Calculated properties

Formula & Space group & Functional & Calculated band gap E$_{g}$ [eV] \\
\hline
ScHf$_{2}$NbO$_{8}$ & I$\bar{4}$m2 & RS-DDH & 4.6 \\